Simulation summary

[MACE-MPA-0 (machine-learned potential)] As₂Rb₃ (space group C2/c, no. 15): E_f = -0.37 eV/atom